Calculated properties

monoclinic Ti5Os (C2/m), (011) facet / r2SCAN / E_surf: 2.26 J m-2